First-principles data

- Pb$_{2}$MgFeO$_{6}$ (space group R3, rhombohedral): r²SCAN+U states at the Fermi level 0.048 per eV per atom
- BaHg(SeO3)2 (space group R-3): r²SCAN electrons per atom (filled shells, O 2p) 5.0, band centre from the valence band top (filled shells, O 2p) -2.68 eV